1. TaSbO5 in P2/m: MACE-MPA-0 (machine-learned potential) (remark: doubtful) lowest Γ-point phonon frequency excluding acoustic modes (imaginary reported as negative) -41.60 1/cm